First-principles data

Calculations on Ru3Pd3Al2Ga4 in C2/m with DFT (PBEsol) yield a density of states N(E) averaged over approximately EF ± 0.4 eV of 0.258 states/eV per atom and a formation energy referenced to the P4/mmm phases of RuPdGa2 and RuPdAl2 of 1.280 meV atom⁻¹.
With WC, we obtain for a Pb_As center (site 4 of 4) in Hf2Zr2Ni3As8 in P-4m2 (12.5% Pb-doped) a density of states N(E) averaged over approximately EF ± 0.4 eV of 0.509 states/eV per atom.
With HSE06 hybrid DFT, we obtain for a V_Pd^× center (site 4 of 5) in ZrPd14Sn in P4/mmm (supercell of 32 atoms) a density of states N(E) averaged over approximately EF ± 0.4 eV of 0.570 states/eV per atom.
Calculations on ZrTa2SiC4 in P3m1 with SCAN+rVV10 yield a density of states N(E) averaged over approximately EF ± 0.4 eV of 0.430 states/eV per atom.